Calculated properties

| Crystal | Case | Method | Remark | Desorption energy (E_des) of the etch product [eV] |
|---|---|---|---|---|
| (112̄0) face of alpha-AlF₃ | reaction Al(HCOO)3* → Al vacancy + Al(HCOO)3(g) at a top Al atom (originally bonded to 5 F), 1.39 nm² cell | r²SCAN+rVV10 | not checked against measurements; a state may be metastable | 6.23 |